Simulation summary

Compound	Symmetry	System	Functional	Remark	Result	experiment
chalcopyrite silver thiogallate (1 1 0)	-	5.9 Å film	AM05	-	conduction band minimum below the vacuum level 4.16 eV	-
GeBiSbTe4	P21/m	2D slab, 1 ML	LDA	-	conduction band minimum below the vacuum level 4.33 eV	-
hexagonal WMo<sub>3</sub>Se<sub>8</sub>	#187	Va<sub>Mo</sub><sup>0</sup> center (site 1 of 2), 36-atom cell, from the pure elements	PBE+D3(BJ)	-	E<sub>f</sub> 5.41 eV	-
orthorhombic Ge<sub>3</sub>Si<sub>3</sub>N<sub>8</sub>	#44	Va<sub>N</sub><sup>0</sup> center (site 2 of 4), 28-atom cell	PBE	-	average nearest-neighbor outward relaxation at the defect site -0.014 Å; displacement d<sub>max</sub> of the most displaced host atom 0.196 Å	-
trigonal In<sub>2</sub>GaSb<sub>3</sub>	#156	Sb<sub>In</sub><sup>0</sup> center (site 1 of 2), 24-atom cell	PBEsol	-	electronic density of states near the Fermi level (within about 0.4 eV) 0.173 states/eV per atom	-
rhombohedral InGaZnO<sub>4</sub> (IGZO)	#160	(11-20)-oriented surface, 8.3 Å film	PBEsol+D3(BJ)	-	E<sub>vac</sub> − E<sub>VBM</sub> 6.13 eV	-
monoclinic In<sub>2</sub>S<sub>2</sub>Se	#5	-	PBEsol	-	calculated bandgap 0.00 eV	-
cooperite (platinum monosulfide)	-	-	PET-MAD-S 1.6 (machine-learned potential)	-	enthalpy of formation -0.57 eV/atom	formation enthalpy -81.6 kJ/mol, or -0.423 eV/atom (cooperite)
SrMnCoAs2	I-4m2	Fe substituting for Mn, 1 in 5	vdW-DF	doubtful	electronic density of states near the Fermi level (within about 0.4 eV) 0.678 states/eV per atom; spin polarization P close to the Fermi level -13.85 %; net spin magnetisation per cell 3.486 μB; largest on-site spin moment 1.775 μB	-
chalcopyrite copper gallium selenide (1 1 0)	-	5.9 Å film	LDA	doubtful: it includes the strain energy of another functional's geometry	surface energy γ 0.55 J m⁻²	-
trigonal InGaSeTe	#156	As<sub>Te</sub> center (next to 3 Ga), 1 in 8	PBE+D3(BJ)	-	a 4.039 Å; c-axis length 16.60 Å; average of the 3 shortest interatomic distances from the doping site 2.449 Å; lattice volume change on a per-atom basis -2.148 %	-
trigonal Pd<sub>3</sub>P<sub>2</sub>S<sub>8</sub> (palladium thiophosphate)	#164	two-dimensional crystal, 3 layers	PBE+D3(BJ)	-	conduction band minimum below the vacuum level 4.70 eV	-
trigonal GaInAsSb (11-20)	#156	4.4 Å film	MS2	doubtful: it includes the strain energy of another functional's geometry	surface energy γ 0.43 J m⁻²	-
rhombohedral NiPt (11-20)	#166	8.0 Å film	PBE	-	electronic density of states near the Fermi level (within about 0.2 eV) 1.630 states/eV per atom; spin polarization P close to the Fermi level -57.54 %; largest on-site spin moment 0.912 μB	-
tetragonal SiGe	#119	Va<sub>Ge</sub><sup>0</sup> center (next to 2 Ge and 2 Si), 30-atom cell, Si-rich	PET-MAD-S 1.6 (machine-learned potential)	-	E<sub>f</sub> 3.32 eV	-
inverse Heusler Mn<sub>2</sub>CoAl (1 1 0)	-	4.0 Å film	MACE-MPA-0 (machine-learned potential)	-	surface energy γ 1.93 J m⁻²	-